Task: estimate the HSE06@PBE result for SnCO4 (Cc) (+1% biaxial strain parallel to (001)).
Answer: calculated smallest direct gap 4.233 eV